DFT (r2SCAN) predicts that an O atom (bonded to 2 In and 2 Ga; 3.80 Å from the defect) at interstitial H (charge -1; as H on metal; nearest metals Ga at 1.9 Å, In at 1.9 Å, Ga at 3.2 Å, Ga at 3.2 Å and Ga at 3.4 Å) in amorphous InGaZnO₄ (remark: not checked against measurements; a learned potential made the glass; usually not the lowest form at this charge; includes a lasting rearrangement of the glass; without the cell's charged background, about 0.2 eV higher per unit of positive charge; with the core hole its sign may differ) has an initial-state O 1s binding-energy shift (relative to its element's mean in the defect-free film) of 0.01 eV and an initial-state O 1s binding-energy shift (relative to the same atom without the defect) of -0.11 eV.